## Ca2Ir in Fm-3m
r2SCAN results
remark: without LO-TO splitting
highest zone-center phonon frequency: 211 cm-1

## TaGeSe₂ in P-6m2, No. 187
r2SCAN results
remark: doubtful
resistivity times mean free path, ρλ (along c): 47.57 10⁻¹⁶ Ω m²

## ordered Sn₀.₁₂₅Si₀.₈₇₅ in Cm, No. 8, +0.8% isotropic strain within the (001) plane
HSE06 results
longest distance from Sn to its first shell of neighbours: 2.589 Å
strain normal to the (001) plane: -0.490 %

## LiC2O2 in C2/m, -1% biaxial strain in the (010) plane
PBEsol results
energy relative to the unstrained cell: 0.673 meV/atom
mean in-plane stress, positive in tension: -0.985 GPa

## MgLi2SiTe4 in I-42m, +2% uniaxial strain along [100]
MACE-MPA-0 (machine-learned potential) results
energy relative to the unstrained cell: 0.846 meV/atom
uniaxial stress, positive in tension: 0.458 GPa

## TiLa₂CaO₆ in C2/m, No. 12
HSE06 results
calculated smallest direct gap: 4.965 eV

## Mg6NiPtPd4 in I4/mmm, -0.8% uniaxial strain along [001]
r2SCAN results
lowest optical phonon at the zone centre (negative if imaginary): 83.52 cm⁻¹

## CrRbF₆ in R-3, No. 148, -3.6% isotropic strain within the (0001) plane
optPBE-vdW results
volume: 14.4 Å³/atom